DFT results

formula; space group; functional; result
Na7Y2(P3O10)(P2O7)2; P2/c; DFT (r2SCAN); formation energy -2.67 eV atom⁻¹
monoclinic Y2Cr3Si4; P21/c; DFT (r2SCAN); formation energy -0.46 eV atom⁻¹
tetragonal ZrGa3; I4/mmm; DFT (r2SCAN); density of states at the Fermi energy 0.26 per eV per atom
tetragonal Sr2SnBi4; I4/mmm; r2SCAN+rVV10; "unscreened Drude ħω_p 6.12 eV; smallest principal value of unscreened ħω_p 4.03 eV; lowest plasmon energy 11.70 eV; −ε_1/ε_2 at 633 nm 1.7; solar absorptance of an opaque sample 23 %; visible transmittance T_vis at a film thickness of 10 nm 38 %"